First-principles data

## an isolated pair of neutral Ga and Au atoms, lowest electronic state found, relative to the separate atoms
scalar-relativistic ωB97M-V results
remark: not checked against measurements
V(r = 0.8 Å): 506.1 eV
V(r = 0.9 Å): 311.6 eV
V(r = 1 Å): 196.4 eV
V(r = 1.1 Å): 124.7 eV
V(r = 1.2 Å): 78.45 eV
V(r = 1.3 Å): 48.78 eV

## Ti(NMe2)4 adsorbed on bare Ni(111), molecular adsorbate, areal density 1.20 nm⁻²
r²SCAN+rVV10 results
distortion energy of the surface on adsorption: 0.71 eV
deformation energy of the adsorbate: 1.35 eV
interaction energy of the deformed adsorbate and surface: -4.43 eV
nonlocal dispersion contribution to the adsorption energy: -1.34 eV

## P42/mnm phase of SnO₂ in which chlorine substitutes for 1.56% of the oxygen atoms (8.6×10²⁰ dopants per cm³), neutral dopant superlattice, r2SCAN cell parameters of the undoped host, mm2 (C_2v) symmetry at the dopant, SOC excluded
TASK on r²SCAN geometries results
remark: not checked against measurements; another form is close in energy, and other methods may prefer it
rigid-band E_F − E_CBM of the pure host at equal electron concentration: 1.036 eV
g(E_F) of the undoped host in the rigid-band model at equal electron concentration: 1.5e+21 per eV per cm³

## m-hafnium(IV) oxide, Au_Hf defect, charge 0, spin 1/2, about C1 symmetry, nucleus: O with 3 Hf at 2.06 to 2.16 Å and 1 O at 2.36 Å, 2.36 Å from the atom with the most spin
PBEsol on HSE06 geometries results
remark: this charge is never the stable one
isotropic ¹⁷O hyperfine constant A_iso: -25.3 MHz
b(¹⁷O) in A∥ = a + 2b: -36.8 MHz
nuclear quadrupole coupling constant of ¹⁷O: -3.34 MHz
atomic spin population (Voronoi partitioning): 0.235 electrons

## ZrO2 (space group P42/nmc), interstitial Cr
DD-RSH-CAM results
remark: a lower state may be missing; less sure for a partly filled d or f shell; this method missed its lab check
(4+/3+) charge transition level above the VBM: 1.90 eV
(4+/3+) charge transition level below the CBM: 4.77 eV
(3+/2+) charge transition level above the VBM: 4.88 eV
(3+/2+) charge transition level below the CBM: 1.79 eV
(2+/1+) charge transition level above the VBM: 5.33 eV
(2+/1+) charge transition level below the CBM: 1.34 eV

## BH₂F* → BH₂* + F* on Mo(321)
r²SCAN+rVV10//rev-vdW-DF2 results
remark: the same calculation in rev-vdW-DF2 missed its lab check
intrinsic activation energy of the surface step, from the adsorbed reactant: 0.23 eV
apparent activation barrier, referenced to the gas-phase reactant: -2.00 eV

## NH₂ dissociation to NH + H on Ru(0001) with 9.8 preadsorbed NH per nm², simulation cell of 1.02 nm² in the surface plane
optB88-vdW//rev-vdW-DF2 results
remark: the same calculation in rev-vdW-DF2 missed its lab check on clean surfaces' barriers; the layer rearranges into a higher form than its reference, and a lower one may exist; the barrier may be too high, as the path starts above the reactants' lowest state
intrinsic activation energy of the surface step, from the adsorbed reactant: 1.24 eV

## dehydrated a-SiO₂ (strained, exposed Si sites, 1.4 free OH nm⁻²), Zr atom (in C9H17N2Zr; bonded to 2 N and 5 C, and to O of the surface) of reacted ZrCp(NMe2)3 (split into C9H17N2Zr (on O) and C2H6N (on Si)), 0.69 nm⁻² coverage
r²SCAN on r²SCAN+rVV10 geometries results
remark: one small patch, and a learned potential made the glass; the surface is metastable, as it has a lower form; other products may be lower
Bader charge on Zr in the ground state: 2.33 e
atoms-in-molecules (AIM) charge on Zr with the core vacancy present and its charge counted: 2.24 e
ΔN_Bader of the adsorbate (core-hole state minus ground state, overestimates charge transfer): 0.18

## BaCd (space group Pm-3m, no. 221), r2SCAN lattice parameters and atomic positions
HSE06 + Boltzmann transport with a constant mean free path results
remark: the same calculation in r2SCAN missed its lab check
Hall carrier concentration n_H at 295 K (from the magnitude of the mean R_H): 3.17 ×10²² cm⁻³
ratio of Hall mobility to mean free path (in nm) at 295 K: 1.21 cm² V⁻¹ s⁻¹

## SiI₂* on Si-terminated TaSi₂(10-12)
rev-vdW-DF2 results
remark: some starts fell apart, so it may be short-lived
ΔE_ZPE upon adsorption: 0.03 eV
q_Bader(ads): -0.34 e
adsorption-induced work function change at a coverage of one adsorbate per 1.53 nm²: -0.11 eV
maximum harmonic vibrational wavenumber of the adsorbate: 407 cm⁻¹

## hydrated C₉H₈NO⁺ ion in solution, singlet, protonated at phenolic O and ring N; ligand, in any protonation state: 8-hydroxyquinolinate
B3LYP-D4/C-PCM with 12 explicit outer waters results
average number of hydrogen bonds donated to outer-sphere water molecules: 2
average number of solute–outer water hydrogen bonds with the solute as acceptor: 1.3

## β-Si3N4 (space group P63/m), O on N's site next to interstitial O, charge -3, on the N site with 3 Si at 1.73 to 1.74 Å, atom: O with 3 Si at 1.72 to 1.82 Å and 1 N at 2.18 Å, part of the defect
PBEsol ΔSCF on r²SCAN geometries results
remark: such values missed their lab check
O 1s core-level binding energy shift relative to substitutional O on the N site in charge state +1: -4.56 eV

## otherwise H-passivated Ge(001)-2×1 surface, reaction SiH4(g) → SiH3* + H* (dissociative adsorption; SiH3 goes to the Ge atom and H to the Sn atom) at the two atoms of one dimer (bare Ge and bare Sn), 2.56 nm² slab cell
HSE06-D3(BJ)//r²SCAN+rVV10 with a ωB97M-V cluster correction results
remark: r2SCAN+rVV10 missed its lab check on barriers
activation energy from the adsorbed state: 1.74 eV
saddle-point energy relative to the separated reactants: 1.37 eV
reverse activation barrier E_a(rev): 2.82 eV
ΔE‡_overall, largest rise from any state to a subsequent one: 1.74 eV

## Ru6/Cu(100), adsorption only, no surface reaction
r²SCAN+rVV10 results
remark: this method missed its lab check
energy of the heaped or upright form less the flat-lying form: 1.15 eV

## cadmium monosulfide (CdS) (space group P6₃mc, no. 186), T2 (I3) stacking fault on (0001)
PBEsol on r²SCAN geometries results
remark: not checked against measurements
planar fault energy: 7.3 mJ/m²

## stepped 4H-SiC(000-1) surface with bilayer steps, H-terminated except at the reaction site, reaction SiHCl3(g) → SiHCl2* + Cl* (dissociative adsorption; SiHCl2 goes to the C atom and Cl to the Si atom) at an atom of a step's edge and a top atom bonded to it (bare Si and bare C), 2.62 nm² slab cell
RPBE//r²SCAN+rVV10 results
remark: r2SCAN+rVV10 missed its lab check on barriers
activation energy from the adsorbed state: 0.11 eV
saddle-point energy relative to the separated reactants: 0.33 eV
reverse activation barrier E_a(rev): 2.41 eV
ΔE‡_overall, largest rise from any state to a subsequent one: 0.33 eV